First-principles data

- VFeCoGe (space group P4mm): r2SCAN formation energy 0.0 eV per atom
- C28H20N2O2S2 (space group No. 14), P = 2 GPa: rVV10 lowest optical phonon at the zone centre (negative if imaginary) 37.84 cm⁻¹
- NpCo2Ge2 (space group I4/mmm): PBEsol+SOC net magnetic moment 0.7 μB per atom
- ScTi2CrO6 (space group No. 146): PBEsol (remark: doubtful) density of states within about 0.2 eV of the Fermi level 0.394 states/eV per atom, spin polarisation near the Fermi level -31.96 %, largest spin moment on one atom 2.272 μB
- FeCoPtNi (space group No. 47), uniaxially strained by +1% along [010]: PET-OMat-S (machine-learned potential) energy relative to the unstrained cell 0.560 meV/atom, uniaxial stress, positive in tension 1.433 GPa
- Ga2Al3AsSb4 (space group No. 8), uniaxially strained by +2% along [010]: r2SCAN (remark: doubtful) mean electron effective mass 0.09 electron masses
- Y3AlTe6 (space group No. 148), P = 2 GPa: MACE-MPA-0 (machine-learned potential) volume 31 Å³ per atom
- Ni7Co (space group No. 166): PBEsol formation energy 0.1 eV per atom